crystal  symmetry  system  functional  quadrupole coupling eQVzz/h of ³³S [MHz]  net spin on the atom (in its Voronoi cell) [electrons]
wurtzite AlN  P63mc  Hf on Al's site next to S on N's site, charge 0, spin 1, about C3v symmetry, nucleus: S with 3 Al at 2.19 Å and 1 Hf at 2.40 Å, part of the defect, 2.4 Å from the atom with the most spin  PBEsol on HSE06 geometries  2.23  0.175